Task: estimate the PBE0@PBE result for the (10-10) surface of 6H-ZnS (space group P63mc) (4.4 Å film).
Answer: E_vac − E_CBM 3.6 eV
As measured, ZnS (phase not stated) has an electron affinity of 3.9 eV (300 K).

Q: What does LDA give for the (11-20) face of Cs2O (cesium oxide) (space group R-3m) (8.5 Å thin film)?
A: The E_vac − E_CBM is 1.7 eV.
In experiments on Cs2O (R-3m), the electron affinity is 0.6 eV (approximate).

Q: What does r²SCAN give for the (010) face of RbInBr4 (space group P21/c) (7.2 Å thin film)?
A: The E_vac − E_CBM is 3.6 eV.

Q: What does GGA-PBE give for the (11-20) face of ordered Ga0.25Al0.75N (space group P3m1) (6.3 Å thin film)?
A: The E_vac − E_CBM is 3.4 eV.

Task: estimate the PBE0@PBE result for the (11-20) face of ordered Ga0.5Al0.5P (space group P3m1) (5.8 Å thin film).
Answer: E_vac − E_CBM 4.0 eV

Task: estimate the HSE result for a sheet of TiS3 (space group P21/m) (1 layer).
Answer: E_vac − E_CBM 4.7 eV

Task: estimate the GGA-PBE result for the (111) surface of Cs2PtI6 (space group Fm-3m) (19.5 Å film).
Answer: E_vac − E_CBM 4.7 eV

Task: estimate the GGA-PBEsol result for the (010) face of ScCu2InO4 (space group C2/m) (6.5 Å thin film).
Answer: E_vac − E_CBM 3.7 eV

Q: What does AM05 give for the (11-20) face of ordered In0.25Ga0.25Al0.5N (space group P3m1) (6.5 Å thin film)?
A: The E_vac − E_CBM is 4.0 eV.

Task: estimate the GGA-PBE result for the (11-20) surface of InAlSb2 (space group R3m) (6.8 Å film).
Answer: E_vac − E_CBM 4.6 eV

Q: What does r2SCAN+D3(BJ) give for a sheet of WMoS2Te2 (space group Cm) (1 layer)?
A: The E_vac − E_CBM is 3.8 eV.

Task: estimate the PW91 result for the (11-20) surface of wurtzite CuCl (space group P63mc) (5.7 Å film).
Answer: E_vac − E_CBM 3.4 eV

Task: estimate the GGA-PBEsol result for the (110) face of chalcopyrite copper gallium sulfide (7.5 Å thin film).
Answer: E_vac − E_CBM 4.0 eV

Task: estimate the TPSS result for the (100) surface of Ga2Al3P2As3 (space group Imm2) (7.9 Å film).
Answer: E_vac − E_CBM 4.2 eV

Task: estimate the r2SCAN+D4 result for a 2D slab of In6TeSe3S2 (remark: doubtful).
Answer: E_vac − E_CBM 4.3 eV

Task: estimate the GGA-PBE result for the (10-10) surface of Al6As5P (space group P31m) (18.1 Å film).
Answer: E_vac − E_CBM 3.8 eV